SrInSn4 (F-43m) / DFT (r2SCAN) / reflectivity for light of wavelength 450 nm: 75 % / reflectivity for light of wavelength 550 nm: 74 % / reflectivity for light of wavelength 633 nm: 76 % / reflectivity for light of wavelength 650 nm: 77 %
Y₈Si₃PTe₃ (No. 166) / r2SCAN+rVV10 / E_f: -1.26 eV per atom
LaRhZn (Pnma) / DFT (r2SCAN) / L* (CIELAB colour): 79 / CIELAB a*: -2 / CIELAB yellow-blue coordinate b*: -1 / chroma (C*_ab): 3
Sr₂MnAu₃Sb₄ (No. 115) / r2SCAN+rVV10 / E_f: -0.58 eV per atom
CaTi2Pd9 (P4/mmm) / DFT (r2SCAN) / bandwidth of hyperbolic dispersion: 0.00 eV / average interband contribution to Im(ε) in the 800–2500 nm range: 27
Cu₄AuAl (No. 12) / DFT (r2SCAN) / elastic stiffness C11: 207 GPa / elastic stiffness C12: 144 GPa / elastic stiffness C13: 116 GPa / elastic stiffness C22: 175 GPa / elastic stiffness C23: 139 GPa / elastic stiffness C33: 210 GPa
ScGa₆Al (No. 123) / DFT (r2SCAN) / distance between the nearest gallium and aluminum atoms: 2.82 Å / Ga–Ga nearest-neighbor distance: 2.85 Å / distance between the nearest scandium and gallium atoms: 2.92 Å
PtZn5 (P-62m) / DFT (r2SCAN) / reflectivity for light of wavelength 450 nm: 59 % / reflectivity for light of wavelength 550 nm: 53 % / reflectivity for light of wavelength 633 nm: 61 % / reflectivity for light of wavelength 650 nm: 66 %
Y₆O₅F₈ (No. 1) / DFT (r2SCAN) / atomic volume: 13.1 Å³ per atom
TaNb₂Ru (No. 216) / DFT (r2SCAN) / free-carrier plasma energy without interband screening: 5.78 eV / lowest plasmon energy ħω_pl: 11.04 eV / plasmonic figure of merit −ε′/ε″ at 633 nm: 0.26 / solar absorptance α_s (opaque): 32 % / daylight transmittance of a 10 nm film: 15 % / average interband contribution to Im(ε) in the 800–2500 nm range: 63
double perovskite Sm₂NiMnO₆ / r2SCAN+U shifted to the HSE06 gap (remark: 4f levels left out) / direct optical absorption onset E_onset at 1 μm⁻¹: 3.34 eV / calculated onset energy in excess of the band gap E_g: 0.40 eV / direct optical absorption onset E_onset at 10 μm⁻¹: 3.40 eV / absorption coefficient at 589 nm from direct transitions: 0.00 per μm / ideal solar cell efficiency for a 0.5 μm thick absorber with direct absorption only: 1.7 %
Y3Pd5Al (Imma) / DFT (r2SCAN) / atomic volume: 19.3 Å³ per atom